Simulation summary

Task: estimate the DFT (LDA) result for CsRbLiCdF6 (F-43m).
Answer: volume per atom 14.4 Å³ per atom

Task: estimate the HSE12s result for USSe (Pnma, orthorhombic).
Answer: maximum local spin moment 1.872 Bohr magnetons

Task: estimate the DFT (PBEsol) result for RbYTl₂I₆ (R3, rhombohedral).
Answer: hole conductivity effective mass (directional harmonic mean) 0.838 m₀, G_Hill 2.44 GPa, Hill-averaged Young's modulus 6.86 GPa, single-crystal elastic constant C11 17.28 GPa, single-crystal elastic constant C12 14.13 GPa and single-crystal elastic constant C13 9.88 GPa

Q: What does hybrid DFT (HSE06) give for Ge substituting for Bi in Y2BiO2 (I4/mmm) (1 in 5)?
A: The substitutional energy is 1.19 eV.

Q: What does MACE-MPA-0 (machine-learned potential) give for the (112̄0) facet of AgCuZn₂ (R3̄m, rhombohedral) (8.2 Å thick layer)?
A: The surface energy σ is 0.88 J/m^2.

Q: What does optPBE-vdW give for Ca₂N₂I (C2/c, monoclinic)?
A: The computed E_g is 0.00 eV.

Task: estimate the DFT (PBEsol) result for La₂Rh₄ZnGe₃ (P4̄m2, tetragonal).
Answer: DOS near E_F (about ±0.4 eV) 0.608 states/eV per atom

Task: estimate the hybrid DFT (HSE06) result for a neutral vacant antimony site (site 2 of 7) in InGa₆Sb₇ (P1, triclinic) (28-atom cell, μ_i = μ_i(pure element)) (remark: doubtful: it includes the strain energy of another functional's geometry).
Answer: energy of formation 2.78 eV

Q: What does MS-PBEl give for a neutral vacant cadmium site (site 6 of 6) in Cd₃SSe₂ (P3m1, trigonal) (36-atom cell, μ_i = μ_i(pure element)) (remark: doubtful: it includes the strain energy of another functional's geometry)?
A: The energy of formation is 3.36 eV.

Task: estimate the PET-OMat-S (machine-learned potential) result for Ti2Nb4Ni9 (Cm).
Answer: G_Hill 48.31 GPa, Hill-averaged Young's modulus 132.9 GPa, highest Γ-point phonon frequency of the simulation cell 255.7 1/cm, enthalpy of mixing ΔH_mix from the C2/m end members Ti₂Ni₃ and Nb₂Ni₃ 3.371 meV per atom, Voigt-Reuss-Hill Poisson ratio ν_VRH 0.375 and polycrystalline longitudinal sound velocity 5.426 km/s

Q: What does DFT (PBEsol) give for the neutral nitrogen interstitial in BaPtPd₂ (C2/m, monoclinic) (36-atom cell, μ_i = μ_i(pure element))?
A: The energy of formation is 1.22 eV.

Q: What does HISS give for Sn₃S₄Se₂ (R3, rhombohedral) (remark: doubtful)?
A: The hole conductivity effective mass (directional harmonic mean) is 0.658 m₀.

Q: What does mBEEF give for Rb₂CaZn₂S₄ (C2/m, monoclinic)?
A: The effective mass of electrons is 0.34 m₀.

Q: What does DFT (r2SCAN) give for the (010) surface of SrZnSn2 (P21/m) (13.5 Å film)?
A: The surface energy σ is 0.59 J/m^2.

Task: estimate the HSE06+D3(BJ) result for a freestanding sheet of W₄MoS₇Se₃ (Cm, monoclinic) (2-layer slab) (remark: doubtful).
Answer: conduction band minimum below the vacuum level 4.01 eV

Q: What does SevenNet-0 (machine-learned potential) give for Ca₂Pd₂Cu (Fdd2, orthorhombic)?
A: The G_Hill is 17.04 GPa, the Hill-averaged Young's modulus is 46.33 GPa, the Voigt-Reuss-Hill Poisson ratio ν_VRH is 0.359, the polycrystalline longitudinal sound velocity is 3.739 km/s, the transverse wave speed c_T in a polycrystalline solid is 1.751 km/s and the Debye temperature from elastic constants is 211.7 K.

Q: What does DFT (r2SCAN) give for scandium at the tungsten position in tungsten digermanide (I4/mmm, tetragonal) (1-in-9 replacement)?
A: The cell parameter a is 3.340 Å, the unit-cell edge length c is 8.249 Å, the average nearest-neighbor distance at the 10-coordinate dopant site is 2.771 Å and the change in average atomic volume is 1.817 %.

Task: estimate the DFT (r2SCAN) result for a neutral vacant oxygen site in Sc₂NO (R3̄m, rhombohedral) (28 atoms/cell).
Answer: mean radial shift ⟨Δr⟩ of the defect's first neighbours (negative if inward) 0.029 Å and greatest distance moved by any host atom 0.034 Å

Q: What does DFT (r2SCAN) give for Sr₃Pd₇Si₂ (C2/m, monoclinic)?
A: The DOS near E_F (about ±0.4 eV) is 0.374 states/eV per atom.

Task: estimate the optB86b-vdW result for the (110) facet of L21 MnRh₂Al (6.3 Å thick layer).
Answer: magnetization M 1.06 μB/atom

Task: estimate the hybrid DFT (HSE06) result for the (101̄0) facet of Fe₃Al₂Si (P6₃/mmc, hexagonal) (8.3 Å thick layer).
Answer: WF 4.45 eV

Q: What does r2SCAN+SOC give for the (001) facet of TaRu₂ (I4₁/amd, tetragonal) (12.0 Å thick layer)?
A: The WF is 4.89 eV.

Task: estimate the DFT (r2SCAN) result for Y2Ag2Mg2Ga (Cm).
Answer: heat of formation -0.32 eV atom⁻¹

Q: What does r2SCAN+rVV10 give for Zr₈GaCo₃ (P422, tetragonal)?
A: The DOS near E_F (about ±0.4 eV) is 1.186 states/eV per atom and the enthalpy of mixing ΔH_mix from the I4/mcm end members Zr₂Co and Zr₂Ga is 41.56 meV per atom.